First-principles data

With PBEsol, we obtain for a (11-20)-oriented surface of WC-type VN (5.4 Å thick film) an avg. NN distance rNN of 1.942 Å, a geometric slab thickness excluding atomic radii of 3.854 Å and a separation of the closest pair of atoms of 1.885 Å. With LDA, we obtain for Pb substituting for B in BAl3P2As2 (P3m1) (1 in 4) (remark: doubtful: it includes the strain energy of another functional's geometry) a substitution energy E_sub of -0.17 eV. Calculations on TiSnS2Se2 (C2/m, no. 12) with PBEsol yield a DOS near EF (about ±0.2 eV) of 0.300 states/eV per atom. Calculations on Sb substituting for Si (site 3 of 3) in Sn2GeSi5 (Cmm2) (1 in 20) with PBEsol yield a computed energy gap between occupied and unoccupied states of 0.000 eV. With PBE+D3(BJ), we obtain for V_{Mo}× (site 1 of 2) in Mo2Ta2S7Se (P3m1, no. 156) (36 atoms/cell) a DOS near EF (about ±0.4 eV) of 0.395 states/eV per atom. Calculations on a (11-20)-oriented surface of Ga2AlAs2Sb (P3m1, no. 156) (8.2 Å thick film) with HSE06 yield a VBM depth below vacuum of 5.32 eV. Calculations on an atomically thin sheet of SiC (P-6m2, no. 187) (3-layer stack) with PBEsol yield a computed direct gap Eg,dir of 2.006 eV. Experiment gives bulk SiC (3C, F-43m) a smallest direct gap of 6.0 eV (298 K). With LDA, we obtain for AlInGa6As8 (I-42m, no. 121) a formation enthalpy of -0.32 eV/atom. Calculations on ordered FeTe0.5Se1.5 (Pm, no. 6) with r2SCAN yield a directionally averaged hole effective mass (harmonic mean) of 0.580 m_0 and an E_mix (ref. FeTe2 and FeSe2, both Pnnm) of 31.76 meV per atom. With PBEsol, we obtain for Cs2KTeH (P4/mmm, no. 123) a V/N of 36.1 Å^3/atom. Calculations on a neutral Zn vacancy (site 1 of 2) in MgZn2O3 (Cmc21) (24-atom cell) with PBE yield an average outward displacement of the defect's nearest neighbors of 0.200 Å and a maximum host-atom displacement of 0.214 Å. Calculations on a (11-20)-oriented surface of LiBiO3 (R-3c, no. 167) (8.1 Å thick film) with SevenNet-0 (machine-learned potential) yield a surface energy of 0.94 J m⁻².